[DFT-PBEsol] Co2NiPt2 (space group R3m), on the lattice of Co2NiAl2: N(E) within ~0.2 eV of EF = 1.695 states/eV per atom, degree of spin polarisation around EF = -56.84 %, C11 = 544.2 GPa, C12 = 328.3 GPa, C13 = 242.8 GPa, C33 = 501.5 GPa